First-principles data

A Zn atom (bonded to 5 O; 4.00 Å from the defect) at interstitial H (charge -1; as a hydroxyl; nearest metals Zn at 2.6 Å, Zn at 2.7 Å, In at 2.7 Å, Ga at 3.1 Å and Ga at 3.3 Å) in amorphous form of InGaZnO4 was studied in HSE06 on r2SCAN geometries (remark: such values missed their lab check; a learned potential made the glass; metals trap two of the electrons, and in HSE06 such forms are almost never as stable as charge +1; includes a lasting rearrangement of the glass), where its quadrupole coupling C_Q of ⁶⁷Zn equals 22.0 MHz.